GFN1-xTB (tight binding) predicts that Ga3Al2BAs6 (C2) has a bulk modulus B of 69 GPa.
DFT-r2SCAN gives Sc3Hf (Pmmn) a bulk modulus B of 67 GPa.
PET-OMat-S (machine-learned potential) gives Hg2Zn3S5 (Imm2) a bulk modulus B of 59 GPa.
DFT-PBEsol predicts that Ta6W5Al (Immm) has a bulk modulus B of 245 GPa.
MACE-MPA-0 (machine-learned potential) gives K2Ir2TeSe3 (Cm) a bulk modulus B of 52 GPa.
PET-OMat-S (machine-learned potential) predicts that V3WO8 (Immm) has a bulk modulus B of 198 GPa.
MACE-MPA-0+D3(BJ) (machine-learned potential) gives MgCd3Te4 (P-43m) a bulk modulus B of 38 GPa.
PET-OMat-S (machine-learned potential) predicts that Ti4FeRh (P4/mmm) has a bulk modulus B of 151 GPa.
SevenNet-l3i5+D3(BJ) (machine-learned potential) gives CsIF (I4/mmm) a bulk modulus B of 17 GPa.
DFT-PBEsol predicts that ScFe2GeC (Cmcm) (remark: doubtful: it relaxed to a cell whose proportions differ from the given one's by over 8%) has a bulk modulus B of 185 GPa.
SevenNet-0 (machine-learned potential) gives Hf3Fe (Cmcm) a bulk modulus B of 96 GPa.
MACE-MPA-0 (machine-learned potential) gives La3P2S (P-3m1) a bulk modulus B of 74 GPa.
DFT-PBEsol gives SrCuMnGe2 (I-4m2) a bulk modulus B of 75 GPa.
r²SCAN+D3(BJ) gives InSe2 (C2/m) a bulk modulus B of 33 GPa.
SevenNet-l3i5 (machine-learned potential) predicts that MgSiPAs (Cc) has a bulk modulus B of 67 GPa.
MACE-MPA-0 (machine-learned potential) gives Sc2HfB6 (P6/mmm) a bulk modulus B of 223 GPa.
SevenNet-0 (machine-learned potential) predicts that Cd4ZnSe2S2Te (C2) has a bulk modulus B of 46 GPa.
DFT-r2SCAN gives BaEu2Cu6Al3 (C2/m) a bulk modulus B of 58 GPa.
DFT-PBEsol predicts that Sr6AlGaO2 (Fm-3m) has a bulk modulus B of 43 GPa.
DFT-PBEsol gives In2Al2PAs3 (Cmm2) a bulk modulus B of 67 GPa.
DFT-HSE06 gives SrCaGa4 (F-43m) a bulk modulus B of 48 GPa.
PET-MAD-S 1.6 (machine-learned potential) predicts that BeZn3Te2S2 (Cmm2) has a bulk modulus B of 62 GPa.
DFT-PBEsol predicts that WGe2 (P6222) has a bulk modulus B of 192 GPa.
EAM (force field) gives FeNi5 (P4/mmm) a bulk modulus B of 218 GPa.